DFT results

When Ni2PtCo3Fe2 in No. 25 is calculated with r2SCAN+rVV10, the formation energy from the elements is -0.12 eV per atom.

We ran BEEF-vdW on VZr4N5 in No. 166 and found that its formation energy from the elements is -1.49 eV per atom.

When TaPt2 in Fd-3m is calculated with HSE06 (remark: doubtful: it includes the strain energy of another functional's geometry), the formation energy from the elements is -0.33 eV per atom.

We ran SevenNet-l3i5+D3(BJ) (machine-learned potential) on YLaO3 in No. 148 (R-3 ordering, 50% unlike pairs) and found that its formation energy from the elements is -3.50 eV per atom.

When Ti5CoZn4 in P4/mmm is calculated with r2SCAN, the formation energy from the elements is -0.23 eV per atom.

When Ga2In4Se5S in No. 156 is calculated with BLYP+D3(BJ) (remark: doubtful: it includes the strain energy of another functional's geometry), the formation energy from the elements is -0.56 eV per atom.

When PdTlCsSe2 in No. 44 is calculated with r2SCAN, the formation energy from the elements is -0.74 eV per atom.

When Ca8Rh in Fm-3m is calculated with LDA, the formation energy from the elements is -0.16 eV per atom.